Simulation summary

rVV10 predicts that trigonal Pt2S3Se3Ti in P3m1 (-3% equibiaxial strain in (0001)) has a calculated VBM–CBM gap of 0.00 eV.